Computed values

1. single Na atom on freestanding monolayer 1H-MoSe$_2$ with one Mo and its six coordinating Se atoms removed, adsorbed state, 74-atom supercell of the sheet: r²SCAN+rVV10 highest filled level relative to the vacuum (on the atom's side) -5.30 eV, lowest empty level relative to the vacuum (on the atom's side) -5.14 eV
2. one Mn atom adsorbed on 4% biaxially tensile-strained free-standing monolayer h-BN with a single B vacancy, adsorbed state, 71-atom supercell of the sheet: r²SCAN+rVV10 highest filled level relative to the vacuum (on the atom's side) -4.60 eV, lowest empty level relative to the vacuum (on the atom's side) -3.94 eV